Simulation summary

amorphous In-Ga-Zn oxide (In:Ga:Zn = 3:1:1), O atom (neighbours Ga at 1.85 Å (which has 3 O), Ga at 1.89 Å (4 O), In at 2.24 Å (4 O); 2.6 Å from the defect) at an O vacancy holding one H (charge 0; as H on metal; the missing O was bonded to 2 In, 1 Ga and 1 Zn; nearest metals In at 2.0 Å, In at 2.1 Å, In at 2.5 Å, Zn at 2.6 Å and Ga at 3.2 Å)
functional: DFT (r2SCAN)
remark: not checked against measurements; a learned potential made the glass; this form is never the stable one in HSE06
¹⁷O isotropic hyperfine coupling constant: -50.8 MHz
oxygen-17 principal hyperfine parameter A of smallest magnitude: -41.7 MHz
intermediate-magnitude principal component of the oxygen-17 hyperfine interaction: -42.4 MHz
¹⁷O hyperfine principal value (largest in magnitude): -68.2 MHz

reaction Ru(C2H5)Cp(CO)2* + O* → Ru(C2H4)Cp(CO)2* + OH* on Ru(0001)
functional: rev-vdW-DF2
remark: this method missed its lab check
E_act vs. separately adsorbed reactants: 1.67 eV

surface reaction chd(ads) → cyclo[CH₂CHCHCHCHCH](ads) + H(ads) on Mo(110), chd: 1,3-cyclohexadiene
functional: optB88-vdW//rev-vdW-DF2
remark: not checked against measurements
ΔE of reaction with adsorbates at infinite separation: -0.58 eV

tantalum aluminum carbide Ta₂AlC in P6₃/mmc, No. 194, Co_Al center
functional: PBEsol on r2SCAN geometries
remark: not checked against measurements
solution energy of Co relative to bulk Co and bulk Al: 1.33 eV

cubic AsB, Taᵢ center, charge +1
functional: hybrid DFT (HSE06)
remark: from a small supercell, whose images affect the defect strongly
distance between Ta and its 3 nearest B neighbours: 2.15 Å
Ta–B stretching force constant for the 3 nearest B neighbors: 10.9 eV/Å²
distance between Ta and its 4th closest B neighbour: 2.31 Å
Ta–B stretching force constant for the 4th nearest B atom: 10.4 eV/Å²
distance between Ta and its 3 nearest As neighbours: 2.52 Å
Ta–As stretching force constant for the 3 nearest As neighbors: 9.1 eV/Å²

Sn_2 cluster on 1L-WSe₂, lowest form found, unreacted with the surface
functional: DFT (PBEsol)
remark: the same calculation in r2SCAN+rVV10 missed its lab check
island binding energy per atom with respect to well-separated adatoms (> 0 if bound): 0.99 eV
energy to remove one atom from the cluster as an isolated adatom: 1.97 eV

gas-phase DI channel e⁻ + MoCl₃I → 2e⁻ + MoCl₂I⁺ + Cl
functional: r2SCAN-D4//ωB97X-D3(BJ)
remark: not checked against measurements
0 K thermochemical limit for the reaction: 12.18 eV

missing O atom near the interface of Al₂O₃ with 4H-SiC(0001), 0.8 Å into the amorphous Al2O3 from interface 1, the Si face, (0001), of 4H-SiC against Al2O3, at a site bonded to 1 Al + 1 Si
functional: hybrid DFT (HSE06)
remark: one site in one model; a metastable level; a lower structure may be missing; this method missed its lab check; includes rebonding
optical charge-transition level from charge +2 to +1, relative to the 4H-SiC VBM: 2.59 eV
E_relax after vertical transition (+2 → +1): 1.38 eV
optical charge-transition level from charge +1 to +2, relative to the 4H-SiC VBM: -0.08 eV
E_relax after vertical transition (+1 → +2): 1.29 eV
mass-weighted structural difference between the equilibrium geometries in charge states +2 and +1: 7.3 amu^½ Å